V_O with added H near the a-HfO₂/a-In₃GaZn₂O₈ interface, distance from interface 1 into the amorphous In₃GaZn₂O₈: 0.5 Å by TASK (remark: one site in one model; shallow levels aren't counted; the passivant doesn't stay bonded at the defect) => preferred charge state for a Fermi level at the valence band top of amorphous In₃GaZn₂O₈ 3 e, thermodynamically stable charge state for EF at the a-In₃GaZn₂O₈ CBM 1 e